transition-state theory on ωB97M-V//r2SCAN+rVV10 run on amorphous HfO2 with 6.7 OH per nm², reaction O-H* + HfCl4 → O-HfCl3* + HCl at a full inhibitor layer of imidazole (bound by imidazole + OH* → C3H3N2* + H2O; 3.3 per nm²), 1.19 nm² cell, gas at 10 Pa (remark: not checked against measurements; an unconfirmed saddle; one patch of a glass that a learned potential made; the separated products may be too high; with estimated vibrations) finished: log10 of the net rate per site in s⁻¹, ignoring competing reactions (150 °C) = -0.2, log10 of the net rate per site in s⁻¹, ignoring competing reactions (250 °C) = 2.4, log10 of the net rate per site in s⁻¹, ignoring competing reactions (350 °C) = 3.8
transition-state theory on r2SCAN+rVV10 run on clean Cu(111) surface, dimethylbis(methylcyclopentadienyl)hafnium adsorbed on a full inhibitor layer of butanethiol (bound by BuSH → C4H9S* + ½ H2; 6.1 per nm²), less one molecule per cell,, 1.48 nm² cell (remark: not checked against measurements; with estimated vibrations) finished: log10 of the rate constant of molecular desorption in s⁻¹ (150 °C) = 11.8
optB88-vdW//r2SCAN+rVV10 run on bare TiN(100) slab, reaction Ru(EtCp)(NC4H4) → C11H12NRu* + H* (by C-H scission, on the surface's metal atoms; Ru(EtCp)(NC4H4) = (ethylcyclopentadienyl)(pyrrolyl)ruthenium) at a full inhibitor layer of bis(dimethylamino)dimethylsilane (bound by SiMe2(NMe2)2 → SiC4H12N* + C2H6N*; 1.1 per nm²), 1.78 nm² cell (remark: not checked against measurements; an unconfirmed saddle; its electronic state is in doubt) finished: activation barrier (from the adsorbed state) = 1.79 eV
r2SCAN+rVV10 run on bare W(110), Mo(CO)6 adsorbed on a full inhibitor layer of aniline (bound by aniline → C6H6N* + ½ H2; 2.7 per nm²), less one molecule per cell,, 1.48 nm² cell (remark: not checked against measurements) finished: molecular adsorption energy (negative if bound) = -0.60 eV